Relaxed structures from a DFT study of interstitial H near the interface of Si3N4 on the polar faces of Al0.25Ga0.75N

They can include metastable forms and reference structures, such as a clean host or a free molecule. Learned potentials proposed many of the starting structures, and made any amorphous part.

A periodic cell (Al20Ga55H22N146Si50, charge +1), relaxed in HSE06:
293
Lattice="11.4786 0 0 -0.4415 11.4701 0 -0.3003 -0.2072 23.7841" pbc="T T T"
H 7.28 10.316 0.012
N 10.21 1.201 0.469
N 0.04 6.638 0.53
N 9.171 4.415 0.674
N 6.989 1.985 0.791
N 3.825 2.719 0.827
N 0.744 3.53 0.832
N 6.088 5.034 0.758
N 2.126 8.91 0.826
N 10.564 9.691 0.81
N 4.3 11.08 0.768
N 1.649 0.43 0.89
N 3.1 5.813 0.948
N 8.303 7.38 0.911
N 5.243 8.046 0.906
N 7.467 10.422 0.997
Ga 8.734 2.514 1.241
Ga 10.134 7.855 1.328
Al 9.24 10.972 1.313
Ga 6.55 0.28 1.422
Al 0.345 1.741 1.38
Ga 5.697 3.207 1.394
Ga 10.944 4.889 1.391
Ga 7.831 5.581 1.438
Al 4.763 6.273 1.449
Ga 1.786 7.049 1.37
Al 0.824 10.131 1.431
Ga 3.448 0.922 1.468
Ga 2.577 4.109 1.456
Ga 6.986 8.633 1.542
Ga 3.909 9.326 1.494
N 8.798 2.518 3.245
N 9.227 10.941 3.226
N 0.376 1.739 3.259
N 5.66 3.323 3.349
N 10.966 4.847 3.302
N 10.107 7.849 3.285
N 0.867 10.11 3.303
N 6.523 0.211 3.365
N 3.476 0.955 3.377
N 2.574 4.06 3.397
N 7.826 5.552 3.36
N 4.824 6.333 3.367
N 1.731 7.125 3.361
N 6.947 8.617 3.446
N 3.896 9.327 3.413
Ga 10.093 1.241 3.944
Ga 6.999 2.018 3.931
Al 3.041 5.838 3.922
Ga 10.54 9.653 3.932
Ga 1.689 0.454 3.976
Ga 3.905 2.77 3.994
Ga 0.806 3.529 3.967
Ga 9.201 4.293 3.952
Al 6.088 5.062 3.974
Ga -0.034 6.611 3.993
Ga 8.33 7.346 3.978
Al 5.216 8.08 4.015
Al 2.142 8.861 3.996
Ga 7.449 10.436 3.972
Ga 4.35 11.141 4.041
N 2.997 5.846 5.843
N 1.695 0.463 5.909
N 10.101 1.23 5.887
N 6.988 1.961 5.896
N 3.894 2.751 5.925
N 0.774 3.543 5.912
N 9.252 4.302 5.896
N 6.106 5.045 5.855
N -0.031 6.561 5.936
N 8.335 7.364 5.909
N 5.19 8.133 5.889
N 2.16 8.859 5.89
N 10.54 9.655 5.874
N 7.423 10.458 5.917
N 4.367 11.134 5.981
Al 6.55 0.216 6.535
Ga 8.762 2.502 6.515
Ga 5.67 3.263 6.536
Ga 2.568 4.055 6.527
Al 10.982 4.804 6.524
Ga 7.873 5.561 6.5
Ga 4.773 6.322 6.518
Al 1.721 7.096 6.493
Ga 10.112 7.875 6.535
Ga 6.975 8.646 6.508
Al 3.894 9.367 6.527
Ga 9.211 10.919 6.546
Ga 3.459 0.969 6.58
Ga 0.38 1.744 6.572
Ga 0.83 10.143 6.565
N 6.537 0.217 8.434
N 10.992 4.79 8.416
N 7.827 5.554 8.431
N 1.726 7.097 8.378
N 6.945 8.627 8.447
N 3.921 9.33 8.412
N 3.424 1.002 8.53
N 0.416 1.702 8.53
N 8.758 2.502 8.451
N 5.631 3.284 8.488
N 2.61 4.008 8.48
N 4.826 6.316 8.472
N 10.105 7.912 8.472
N 0.845 10.191 8.525
N 9.212 10.915 8.492
Ga 9.199 4.311 9.031
Ga -0.039 6.604 9.028
Ga 8.313 7.36 9.019
Al 5.222 8.09 9.032
Ga 10.085 1.235 9.115
Ga 6.98 2 9.095
Al 3.898 2.761 9.109
Ga 0.843 3.518 9.138
Al 6.106 5.034 9.054
Ga 3.021 5.816 9.093
Ga 2.155 8.856 9.116
Ga 7.426 10.409 9.089
Ga 4.312 11.133 9.072
Al 1.717 0.454 9.175
Ga 10.557 9.693 9.198
N 6.127 4.999 10.944
N -0.019 6.641 10.949
N 8.341 7.38 10.925
N 5.21 8.084 10.917
N 3.902 2.765 11.005
N 9.194 4.312 10.952
N 2.963 5.841 11.037
N 7.429 10.41 11.048
N 4.264 11.046 11.007
N 1.686 0.452 11.093
N 10.067 1.294 11.053
N 7.037 1.98 11.062
N 0.819 3.497 11.129
N 2.177 8.805 11.079
N 10.555 9.754 11.211
Ga 10.966 4.865 11.529
Ga 6.465 0.167 11.596
Al 8.785 2.578 11.58
Ga 5.669 3.229 11.633
Ga 7.86 5.618 11.583
Ga 4.782 6.27 11.56
Ga 10.096 7.898 11.606
Ga 6.981 8.594 11.567
Al 3.926 9.263 11.606
Ga 3.475 0.966 11.709
Al 0.352 1.708 11.651
Al 1.667 7.07 11.678
Ga 2.603 4.058 11.786
Ga 9.129 11.027 11.76
Ga 0.941 10.116 11.869
H 0.231 1.507 13.229
H 3.711 1.122 13.291
N 6.095 0.022 13.427
N 8.94 2.944 13.385
N 10.795 5.196 13.455
N 8.075 5.765 13.496
N 5.008 6.1 13.456
N 1.386 7.154 13.549
N 9.985 7.81 13.497
N 6.974 8.274 13.453
N 4.053 8.684 13.556
N 5.571 3.137 13.735
N 2.948 4.277 13.662
N 9.018 0.004 13.808
N 1.571 9.831 13.815
H 6.541 3.391 13.949
H -0.02 4.532 13.877
Si 9.15 4.563 13.931
H 4.259 9.617 13.947
Si 8.389 7.406 14.007
Si 5.483 7.61 14.042
Si -0.22 6.837 14.114
Si 4.549 4.65 14.218
H 0.45 2.65 14.307
Si 2.378 8.345 14.313
H 9.316 10.982 14.36
Si 5.609 1.352 14.455
Si 6.954 11.193 14.49
Si 8.839 1.726 14.569
N 0.554 3.389 15.013
Si 2.173 3.905 15.127
Si 0.898 10.606 15.109
N 7.261 1.388 15.155
N 1.528 0.807 15.383
N 10.673 10.655 15.528
N 9.203 4.317 15.598
N 3.369 2.746 15.713
N 8.457 7.852 15.714
N 4.659 0.477 15.772
N 10.099 1.839 15.769
N 5.683 7.654 15.754
N 6.585 10.18 15.79
N -0.391 6.787 15.867
Si 10.615 3.46 16.025
N 4.699 4.838 15.951
N 2.804 8.049 16.007
Si -0.096 0.811 16.13
Si 3.025 1.184 16.146
H 9.039 5.108 16.204
N 1.943 5.252 16.258
Si 7.029 8.589 16.288
Si 9.8 7.581 16.744
Si 4.368 7.933 16.746
N 1.279 10.025 16.749
Si 4.532 3.348 16.844
Si 5.264 10.868 16.773
H 6.407 2.054 16.925
Si 0.486 5.751 17.004
Si 3.436 5.397 17.057
Si -0.371 10.2 17.145
Si 2.506 9.164 17.439
N 4.238 9.579 17.38
N 11.063 4.215 17.47
N 5.686 2.362 17.584
H 6.801 6.057 17.703
N 2.591 1.358 17.795
N 10.294 8.915 17.786
N -0.148 0.315 17.858
N 9.396 6.433 17.943
N 6.84 0.122 18.034
N 4.047 6.707 17.954
N 7.075 8.769 18.006
N 3.497 4.011 18.068
H 2.014 0.629 18.183
N 0.598 6.747 18.441
H 8.748 2.147 18.5
Si 7.926 5.999 18.651
Si 7.362 10.36 18.726
Si 2.671 2.736 18.796
Si 10.056 3.895 18.904
Si 5.91 1.282 19.007
N 9.641 2.212 18.98
N 8.35 4.435 19.202
Si 10.563 6.516 19.224
N 2.108 8.847 19.182
Si 10.353 0.684 19.261
N 8.97 10.672 19.354
Si 10.104 9.298 19.481
Si 6.496 8.127 19.565
Si 4.266 6.285 19.669
N 4.978 -0.056 19.819
N 1.296 3.037 19.83
Si 1.599 7.268 19.781
N 10.925 4.982 19.936
N 3.791 2.305 20.003
N 5.418 4.914 20.035
N 2.557 5.864 20.128
N 7.494 6.867 20.105
N 4.889 7.931 20.122
N 6.386 2.49 20.227
N 9.896 7.777 20.17
N 6.634 9.756 20.17
Si 7.097 4.061 20.29
N 2.129 0.319 20.365
N -0.03 9.89 20.436
Si 1.714 10.061 20.412
Si 1.122 4.668 20.461
Si 4.887 3.374 20.608
Si 4.783 9.742 20.646
Si 3.763 0.736 20.652
Si 1.117 1.607 20.887
H -0.389 10.71 20.937
N 10.981 0.938 20.994
Si 8.69 7.38 21.315
H 0.141 8.219 21.347
N 0.695 7.365 21.402
N 3.136 9.892 21.52
Si 7.264 10.093 21.761
N 8.367 0.283 22.02
N 7.339 4.329 22.033
N 0.774 4.824 22.181
N 9.542 6.033 22.214
N 8.208 8.751 22.179
H 7.558 0.832 22.325
N 4.041 0.935 22.341
N 4.503 3.648 22.269
N 5.533 10.15 22.256
Si 9.799 1.264 22.351
N 1.639 2.259 22.415
N 10.095 3.038 22.381
H 5.452 6.149 22.392
Si -0.17 6.238 22.484
Si 8.947 4.415 22.682
Si 5.758 4.76 22.784
Si 4.057 10.826 22.794
Si 3.424 2.422 22.885
Si 0.35 3.35 22.887
H 1.9 8.669 23.59
H 10.189 9.447 23.573
H 1.403 0.298 23.657
H 7.949 7.339 23.686
H 4.974 7.889 23.671

A periodic cell (Al20Ga55H22N146Si50, net moment 1 μB), relaxed in HSE06:
293
Lattice="11.4786 0 0 -0.4415 11.4701 0 -0.3003 -0.2072 23.7841" pbc="T T T"
H 7.348 10.361 0.048
N 0.021 6.629 0.53
N 9.153 4.402 0.679
N 6.943 1.992 0.838
N 3.793 2.717 0.814
N 0.728 3.502 0.828
N 6.063 5.031 0.761
N 2.085 8.916 0.846
N 4.272 11.079 0.765
N 1.599 0.44 0.924
N 10.073 1.225 0.859
N 8.277 7.376 0.917
N 5.211 8.044 0.914
N 10.511 9.706 0.87
N 3.073 5.809 0.968
N 7.44 10.42 1.05
Ga 8.702 2.478 1.313
Ga 10.109 7.857 1.33
Ga 6.523 0.282 1.441
Al 0.265 1.73 1.445
Ga 5.657 3.206 1.407
Ga 2.538 4.097 1.449
Ga 10.923 4.862 1.385
Ga 7.819 5.57 1.434
Ga 1.756 7.048 1.376
Al 9.196 10.997 1.449
Ga 3.404 0.921 1.46
Al 4.74 6.268 1.452
Ga 6.958 8.632 1.548
Ga 3.876 9.33 1.496
Al 0.778 10.144 1.454
N 0.366 1.745 3.331
N 8.74 2.534 3.337
N 10.943 4.837 3.308
N 10.085 7.839 3.298
N 0.84 10.108 3.33
N 9.188 10.907 3.344
N 6.496 0.205 3.393
N 3.453 0.952 3.379
N 5.622 3.327 3.368
N 2.548 4.058 3.401
N 7.802 5.553 3.364
N 4.801 6.331 3.374
N 1.707 7.122 3.372
N 3.871 9.324 3.42
N 6.918 8.609 3.459
Al 3.019 5.833 3.916
Ga 1.668 0.454 3.996
Ga 10.061 1.245 3.959
Ga 6.961 2.019 3.958
Ga 3.873 2.767 3.998
Ga 0.786 3.529 3.987
Ga 9.174 4.297 3.974
Al 6.066 5.06 3.977
Ga -0.058 6.599 3.993
Ga 8.306 7.343 3.979
Al 5.191 8.076 4.018
Al 2.117 8.859 4.002
Ga 10.519 9.636 3.967
Ga 7.411 10.424 4.009
Ga 4.322 11.14 4.046
N 2.981 5.841 5.846
N 1.681 0.456 5.933
N 10.082 1.228 5.917
N 6.959 1.956 5.927
N 3.872 2.747 5.935
N 0.758 3.545 5.936
N 9.236 4.309 5.922
N 6.089 5.043 5.863
N -0.047 6.555 5.944
N 8.318 7.362 5.917
N 5.171 8.129 5.896
N 2.145 8.853 5.9
N 10.529 9.644 5.908
N 7.396 10.451 5.953
N 4.344 11.13 5.992
Ga 8.742 2.501 6.519
Ga 5.647 3.261 6.542
Ga 2.552 4.053 6.532
Al 10.967 4.803 6.536
Ga 7.855 5.561 6.506
Ga 4.755 6.319 6.517
Al 1.705 7.09 6.491
Ga 10.096 7.866 6.544
Ga 6.956 8.638 6.517
Al 3.877 9.363 6.53
Al 6.525 0.212 6.55
Ga 3.442 0.966 6.589
Ga 0.363 1.741 6.578
Ga 0.817 10.137 6.577
Ga 9.194 10.915 6.552
N 6.521 0.211 8.449
N 10.984 4.787 8.428
N 7.814 5.552 8.438
N 1.717 7.091 8.379
N 3.913 9.326 8.416
N 3.414 0.998 8.541
N 0.408 1.698 8.541
N 8.745 2.5 8.461
N 5.617 3.284 8.496
N 2.602 4.005 8.488
N 4.816 6.313 8.475
N 10.096 7.904 8.482
N 6.935 8.619 8.457
N 0.839 10.185 8.538
N 9.202 10.909 8.502
Ga 9.188 4.309 9.029
Ga -0.046 6.599 9.03
Ga 8.304 7.354 9.023
Al 5.213 8.085 9.032
Ga 10.075 1.232 9.113
Ga 6.968 1.997 9.093
Al 3.888 2.757 9.113
Ga 0.835 3.514 9.14
Al 6.096 5.031 9.055
Ga 3.013 5.812 9.092
Ga 2.148 8.848 9.115
Ga 7.417 10.404 9.088
Ga 4.3 11.127 9.078
Al 1.708 0.451 9.18
Ga 10.548 9.688 9.199
N 9.191 4.312 10.95
N 6.125 4.995 10.945
N 8.341 7.375 10.928
N 5.21 8.081 10.916
N 3.898 2.76 11.008
N 2.964 5.837 11.035
N -0.019 6.637 10.95
N 7.427 10.406 11.047
N 4.26 11.04 11.013
N 1.683 0.448 11.099
N 10.063 1.291 11.052
N 7.032 1.976 11.059
N 0.818 3.493 11.133
N 2.179 8.795 11.074
N 10.555 9.749 11.212
Ga 10.964 4.861 11.525
Ga 6.463 0.163 11.591
Al 0.347 1.705 11.649
Al 8.78 2.577 11.567
Ga 5.667 3.224 11.628
Ga 7.857 5.615 11.585
Ga 4.781 6.269 11.555
Ga 10.097 7.894 11.603
Ga 6.982 8.591 11.564
Al 3.925 9.257 11.606
Ga 3.473 0.962 11.714
Al 1.668 7.064 11.674
Ga 2.605 4.055 11.784
Ga 9.127 11.023 11.755
Ga 0.945 10.106 11.86
H 0.222 1.514 13.226
H 3.717 1.122 13.291
N 6.106 0.021 13.423
N 8.932 2.947 13.367
N 5.025 6.101 13.446
N 6.989 8.274 13.449
N 10.8 5.19 13.45
N 8.081 5.763 13.497
N 1.398 7.141 13.545
N 9.996 7.803 13.493
N 4.071 8.674 13.55
N 5.588 3.135 13.725
N 2.967 4.283 13.653
N 9.027 -0.003 13.789
N 1.614 9.815 13.783
H 6.561 3.389 13.928
H -0.011 4.528 13.87
Si 9.155 4.558 13.926
H 4.269 9.607 13.943
Si 8.401 7.405 14.005
Si 5.502 7.608 14.038
Si -0.21 6.83 14.109
Si 4.57 4.651 14.206
H 0.479 2.663 14.287
Si 2.4 8.327 14.305
H 9.334 10.978 14.334
Si 5.63 1.353 14.451
Si 8.853 1.722 14.542
Si 6.968 11.188 14.482
N 0.584 3.391 15.002
N 7.283 1.385 15.143
Si 2.2 3.912 15.122
Si 0.944 10.597 15.07
N 1.573 0.8 15.325
N 10.714 10.64 15.448
N 9.215 4.303 15.592
N 10.134 1.836 15.706
N 3.404 2.754 15.696
N 5.7 7.655 15.747
N 8.472 7.849 15.709
N 4.683 0.481 15.762
N 6.602 10.179 15.783
N 4.73 4.849 15.932
N -0.374 6.782 15.857
Si -0.061 0.802 16.045
Si 10.639 3.454 16.009
N 2.824 8.037 15.997
Si 3.051 1.191 16.118
H 9.059 5.096 16.197
N 1.971 5.255 16.254
Si 7.045 8.589 16.287
Si 9.818 7.576 16.736
Si 4.388 7.937 16.742
N 1.3 10.018 16.711
Si 4.574 3.358 16.824
Si 5.283 10.872 16.771
H 6.443 2.051 16.916
Si 3.47 5.405 17.045
Si 0.51 5.751 16.997
Si -0.358 10.196 17.08
N 11.085 4.226 17.445
Si 2.517 9.162 17.427
N 4.247 9.585 17.362
N 5.724 2.372 17.568
N -0.126 0.319 17.749
H 6.82 6.061 17.691
N 2.6 1.375 17.756
N 10.319 8.918 17.752
N 9.413 6.432 17.936
N 4.075 6.712 17.948
N 6.846 0.126 18.023
N 3.548 4.021 18.047
N 7.081 8.772 18
H 2.033 0.645 18.158
H 8.728 2.192 18.314
N 0.614 6.747 18.432
Si 7.939 6.006 18.646
Si 7.378 10.369 18.718
N 9.614 2.229 18.806
Si 2.727 2.745 18.765
Si 10.056 3.904 18.865
Si 5.915 1.294 19.007
Si 10.362 0.725 19.115
N 8.364 4.449 19.202
Si 10.579 6.514 19.223
N 2.123 8.845 19.167
N 8.997 10.693 19.271
Si 10.124 9.314 19.452
Si 6.519 8.135 19.566
Si 4.287 6.291 19.67
N 5.015 -0.071 19.817
N 1.381 3.073 19.795
Si 1.612 7.27 19.776
N 3.875 2.273 19.933
N 10.944 4.968 19.914
N 5.433 4.914 20.032
N 2.579 5.876 20.125
N 7.51 6.869 20.097
N 4.912 7.938 20.119
N 6.422 2.493 20.227
N 9.907 7.79 20.152
N 6.675 9.758 20.173
N 2.174 0.322 20.316
Si 7.116 4.068 20.295
N -0.014 9.908 20.41
Si 1.732 10.068 20.394
Si 1.146 4.669 20.461
Si 3.797 0.723 20.638
Si 4.914 3.368 20.603
N 11.023 1.019 20.722
Si 4.811 9.744 20.651
Si 1.149 1.621 20.797
H -0.36 10.774 20.839
Si 8.709 7.371 21.314
H 0.137 8.201 21.344
N 0.695 7.349 21.392
N 3.152 9.894 21.509
Si 7.298 10.088 21.777
N 8.462 0.238 22.013
N 7.334 4.33 22.036
H 7.681 0.861 22.23
N 0.771 4.793 22.18
N 9.547 6.008 22.198
N 8.214 8.724 22.189
N 4.058 0.938 22.326
Si 9.992 1.157 22.252
N 4.492 3.642 22.253
N 5.551 10.155 22.258
N 1.645 2.244 22.36
N 10.097 2.992 22.373
H 5.441 6.14 22.393
Si -0.172 6.211 22.482
Si 8.949 4.37 22.685
Si 5.749 4.751 22.785
Si 4.066 10.828 22.792
Si 3.406 2.413 22.869
Si 0.331 3.296 22.874
H 1.852 8.684 23.61
H 10.112 9.518 23.634
H 1.285 0.321 23.689
H 7.928 7.342 23.691
H 4.948 7.888 23.679

A periodic cell (Al20Ga55H22N146Si50, charge -1), relaxed in HSE06:
293
Lattice="11.4786 0 0 -0.4415 11.4701 0 -0.3003 -0.2072 23.7841" pbc="T T T"
H 7.433 10.37 0.074
N 0.02 6.63 0.539
N 9.16 4.402 0.684
N 3.79 2.719 0.822
N 0.732 3.501 0.836
N 6.063 5.027 0.773
N 4.278 11.082 0.772
N 6.94 1.998 0.865
N 8.28 7.376 0.934
N 5.211 8.046 0.932
N 2.08 8.917 0.881
N 10.507 9.709 0.922
N 1.587 0.441 1.044
N 3.071 5.809 0.985
N 10.06 1.234 1.101
N 7.453 10.424 1.079
Ga 6.519 0.281 1.45
Ga 8.699 2.465 1.365
Ga 5.641 3.196 1.425
Ga 10.93 4.847 1.401
Ga 7.823 5.567 1.444
Ga 1.758 7.057 1.391
Ga 10.116 7.869 1.353
Ga 3.323 0.902 1.453
Al 0.31 1.673 1.483
Ga 2.536 4.09 1.462
Al 4.738 6.27 1.466
Ga 3.868 9.341 1.509
Al 0.788 10.21 1.478
Al 9.208 11.002 1.534
Ga 6.959 8.637 1.562
N 10.94 4.839 3.325
N 10.083 7.829 3.322
N 6.503 0.202 3.411
N 3.48 0.958 3.407
N 0.371 1.773 3.401
N 8.712 2.555 3.397
N 5.616 3.332 3.388
N 2.55 4.061 3.418
N 7.8 5.556 3.377
N 4.803 6.331 3.389
N 1.71 7.114 3.393
N 3.873 9.324 3.439
N 0.835 10.075 3.385
N 9.184 10.881 3.42
N 6.916 8.607 3.476
Ga 10.061 1.254 3.938
Al 3.021 5.829 3.926
Ga 1.674 0.449 3.957
Ga 6.949 2.02 3.978
Ga 3.869 2.76 4.009
Ga 0.788 3.534 4.012
Ga 9.173 4.304 3.996
Al 6.067 5.06 3.987
Ga -0.056 6.597 4.005
Ga 8.306 7.344 3.99
Al 5.19 8.078 4.028
Al 2.117 8.854 4.019
Ga 10.53 9.624 4
Ga 7.408 10.421 4.037
Ga 4.323 11.146 4.056
N 1.686 0.454 5.936
N 10.079 1.23 5.931
N 9.239 4.317 5.949
N 6.092 5.045 5.878
N 2.985 5.841 5.862
N 8.319 7.362 5.934
N 5.175 8.127 5.912
N 2.153 8.847 5.923
N 10.53 9.638 5.945
N 6.952 1.955 5.953
N 3.872 2.751 5.956
N 0.762 3.556 5.966
N -0.045 6.556 5.963
N 7.39 10.449 5.983
N 4.347 11.127 6.012
Ga 8.744 2.499 6.519
Ga 2.554 4.054 6.543
Ga 7.856 5.563 6.517
Ga 4.757 6.319 6.524
Al 1.708 7.09 6.5
Ga 6.957 8.637 6.528
Al 3.881 9.362 6.538
Al 6.521 0.211 6.565
Ga 3.438 0.964 6.587
Ga 0.366 1.736 6.565
Ga 5.645 3.262 6.552
Al 10.969 4.806 6.553
Ga 10.098 7.864 6.558
Ga 0.824 10.142 6.576
Ga 9.196 10.92 6.553
N 10.985 4.79 8.447
N 1.719 7.09 8.392
N 3.917 9.325 8.429
N 6.522 0.212 8.467
N 0.411 1.699 8.548
N 8.746 2.503 8.471
N 5.618 3.287 8.511
N 2.605 4.007 8.504
N 7.814 5.555 8.453
N 4.818 6.314 8.487
N 10.097 7.902 8.5
N 6.938 8.618 8.472
N 0.844 10.186 8.55
N 9.203 10.911 8.514
N 3.417 1 8.551
Ga 9.188 4.31 9.032
Ga -0.043 6.6 9.038
Ga 8.306 7.355 9.031
Al 5.216 8.086 9.038
Ga 10.08 1.234 9.109
Ga 6.97 1.999 9.095
Al 3.89 2.756 9.117
Ga 0.837 3.511 9.14
Al 6.097 5.033 9.061
Ga 3.016 5.813 9.097
Ga 2.151 8.849 9.115
Ga 7.42 10.405 9.09
Ga 4.299 11.129 9.081
Al 1.711 0.453 9.181
Ga 10.552 9.69 9.197
N 8.344 7.377 10.938
N 5.214 8.083 10.924
N 3.901 2.761 11.015
N 9.193 4.317 10.955
N 6.128 4.998 10.953
N 2.967 5.84 11.043
N -0.015 6.639 10.961
N 4.261 11.041 11.021
N 1.687 0.451 11.108
N 10.066 1.295 11.054
N 7.034 1.977 11.065
N 0.821 3.496 11.14
N 2.183 8.794 11.078
N 7.43 10.407 11.052
N 10.559 9.751 11.217
Ga 10.967 4.862 11.525
Ga 6.466 0.163 11.59
Al 0.348 1.708 11.648
Al 8.782 2.58 11.562
Ga 5.67 3.226 11.628
Ga 7.86 5.617 11.588
Ga 4.785 6.272 11.556
Ga 10.101 7.897 11.606
Ga 6.986 8.595 11.567
Al 3.927 9.259 11.608
Ga 3.477 0.964 11.717
Al 1.672 7.065 11.677
Ga 9.131 11.025 11.749
Ga 2.607 4.057 11.784
Ga 0.95 10.107 11.854
H 0.217 1.525 13.227
H 3.737 1.13 13.297
N 6.109 0.02 13.423
N 8.93 2.952 13.363
N 5.032 6.106 13.446
N 10.802 5.191 13.454
N 8.084 5.767 13.503
N 1.403 7.14 13.55
N 10.001 7.804 13.496
N 6.995 8.279 13.454
N 4.08 8.673 13.553
N 5.593 3.14 13.726
N 2.973 4.291 13.653
N 9.028 -0.001 13.785
N 1.636 9.812 13.773
H 6.567 3.392 13.927
H -0.007 4.531 13.87
Si 9.157 4.56 13.926
H 4.274 9.607 13.944
Si 8.406 7.408 14.007
Si 5.508 7.611 14.04
Si -0.205 6.831 14.111
Si 4.576 4.656 14.202
H 0.491 2.674 14.278
Si 2.409 8.324 14.305
H 9.339 10.981 14.324
Si 5.632 1.355 14.445
Si 8.855 1.724 14.531
Si 6.971 11.19 14.481
N 0.595 3.393 15.003
N 7.287 1.389 15.138
Si 2.209 3.921 15.123
Si 0.966 10.597 15.054
N 1.594 0.802 15.299
N 10.733 10.639 15.413
N 9.217 4.3 15.592
N 10.146 1.839 15.679
N 3.414 2.764 15.692
N 5.704 7.661 15.748
N 8.475 7.852 15.711
N 4.688 0.487 15.759
N 6.607 10.184 15.784
N 4.738 4.861 15.926
N -0.369 6.784 15.858
Si -0.045 0.805 16.001
Si 10.646 3.455 16.004
N 2.828 8.036 15.999
Si 3.061 1.199 16.108
H 9.066 5.096 16.196
N 1.978 5.261 16.257
Si 7.048 8.594 16.288
Si 9.823 7.578 16.737
Si 4.393 7.944 16.745
N 1.309 10.024 16.699
Si 4.588 3.37 16.816
Si 5.286 10.88 16.772
H 6.457 2.06 16.913
Si 3.48 5.416 17.043
Si 0.515 5.756 16.999
Si -0.353 10.201 17.052
N -0.389 4.234 17.436
Si 2.519 9.167 17.428
N 4.247 9.592 17.357
N 5.738 2.387 17.56
N -0.116 0.331 17.698
N 2.602 1.389 17.74
H 6.825 6.072 17.693
N 10.328 8.928 17.737
N 9.417 6.439 17.939
N 6.835 0.137 18.02
N 3.567 4.032 18.04
N 4.083 6.72 17.95
N 7.08 8.779 17.999
H 2.062 0.651 18.162
H 8.702 2.224 18.233
N 0.616 6.752 18.435
N 9.587 2.244 18.727
Si 7.941 6.018 18.652
Si 7.373 10.381 18.71
Si 2.753 2.754 18.755
Si 10.048 3.916 18.846
Si 10.354 0.748 19.029
Si 5.894 1.311 19.009
N 8.363 4.461 19.205
Si 10.583 6.519 19.231
N 2.119 8.855 19.165
N 9 10.712 19.227
Si 10.124 9.33 19.437
Si 6.521 8.146 19.57
Si 4.293 6.296 19.676
N 5.015 -0.076 19.809
N 1.421 3.099 19.782
Si 1.612 7.28 19.781
N 3.924 2.258 19.892
N 10.946 4.964 19.905
N 5.436 4.915 20.033
N 2.583 5.89 20.128
N 7.512 6.88 20.099
N 9.905 7.807 20.145
N 4.915 7.945 20.12
N 6.438 2.496 20.231
N 6.68 9.769 20.168
N 2.18 0.338 20.298
Si 7.119 4.076 20.301
N -0.018 9.933 20.392
Si 1.731 10.084 20.395
Si 1.151 4.677 20.466
Si 3.804 0.72 20.641
N 11.027 1.082 20.596
Si 4.922 3.367 20.613
Si 4.808 9.755 20.654
Si 1.163 1.646 20.772
H -0.361 10.802 20.811
Si 8.713 7.381 21.319
H 0.132 8.206 21.346
N 0.688 7.353 21.388
N 3.151 9.907 21.503
Si 7.289 10.101 21.776
N 8.462 0.266 21.953
N 7.339 4.325 22.042
H 7.678 0.911 22.064
Si 9.991 1.169 22.058
N 0.76 4.799 22.18
N 9.548 6.004 22.193
N 8.212 8.74 22.183
N 4.071 0.948 22.318
N 1.648 2.269 22.329
N 4.485 3.638 22.253
N 5.548 10.169 22.252
N 10.108 2.955 22.376
H 5.447 6.127 22.397
Si -0.174 6.216 22.5
Si 8.953 4.354 22.699
Si 5.747 4.739 22.802
Si 4.059 10.838 22.808
H 10.949 0.446 22.901
Si 3.391 2.403 22.884
Si 0.349 3.295 22.892
H 1.835 8.711 23.645
H 7.933 7.336 23.709
H 4.946 7.891 23.698
H 10.122 9.556 23.688
